| compound | symmetry | theory | remark | energy relative to the composition-weighted average of SrTl2O2 and BaTl2O2 in their R-3m forms [meV/atom] |
|---|---|---|---|---|
| ordered Ba0.5Sr0.5Tl2O2 | #10 | r2SCAN+D4 | doubtful: it includes the strain energy of another functional's geometry | 6.324 |